Computed values

Formula	Space group	Case	Theory	Remark	Result
Mg2Zn3SSe4	R3m	neutral missing Se atom (v_{Se}) (next to 4 Mg), supercell size: 40 atoms, reference: pure elements	optB88-vdW	doubtful: it includes the strain energy of another functional's geometry	defect formation enthalpy ΔH_f 3.8 eV
α-PbO2-type germanium dioxide	Pbcn	Se on the Ge site (Se_{Ge}), 1 out of 8	r²SCAN	-	unit-cell parameter a 4.369 Å; unit-cell parameter b 5.363 Å; unit-cell parameter c 4.843 Å; average nearest-neighbor distance at the 6-coordinate dopant site 2.003 Å; relative change in volume per atom 3.606 %
ZrIn6	Fm-3m	neutral H interstitial, 28-atom cell	HSE12s	-	average DOS within approximately ±0.4 eV of the Fermi level 0.463 states/eV per atom
Ti2MoGe2Si4	C222	-	GGA-PBEsol	-	bulk elastic modulus 165 GPa
Z phase (TaCrN)	-	(100) slab, t_film = 4.5 Å	GGA-PBEsol	doubtful	average nearest-neighbour interatomic distance 1.992 Å; geometric slab thickness excluding atomic radii 3.151 Å; closest atom–atom distance 1.942 Å
ZrZn3	P63/mmc	Nb substituting for Zr, 1 in 6	HSE	-	average DOS within approximately ±0.4 eV of the Fermi level 0.317 states/eV per atom
Rh3Sn	P63/mmc	(10-10) slab, t_film = 9.6 Å	r²SCAN+SOC	-	specific surface energy 1.4 J m⁻²
Mg2LaPt	Cmcm	(010) surface, 15.5 Å film	mBEEF	-	work function φ 2.7 eV